The recoil ejection of O from the surface of bare α-quartz SiO2(0001), closed by siloxane bridges (outermost O atom with 2 O-Si bonds to the surface, recoil along the outward surface normal, 1.44 nm² cell, 0 K) was studied in r²SCAN, where its mean length of its O-Si bonds to the surface (before the kick) equals 1.61 Å, its Bader charge of the kicked O (before the kick) equals -1.61 e and its mean Bader charge of the Si bonded to it (before the kick) equals 3.22 e.